r2SCAN+rVV10 shifted to the HSE06 gap gives SrPaBr6 (C2/c) an index of refraction at 589 nm almost perpendicular to the ab-plane of 1.75, a refractive index for 589 nm light polarised at an angle of 3° to the a-axis of 1.77 and an index of refraction for b-polarized light (589 nm) of 1.77. r2SCAN shifted to the HSE06 gap+SOC predicts that beta-Pb3(PO4)2 (R-3m) has a n_o(589 nm) of 2.16 and a refractive index for 589 nm light polarised parallel to the c-axis of 2.13. As measured, Pb3(PO4)2 (C2/c) has a refractive index of 1.9364 (single crystal, at 589 nm, along c). As measured, Pb3(PO4)2 (hexagonal) has a refractive index of 1.97 (at 589 nm, in the basal plane).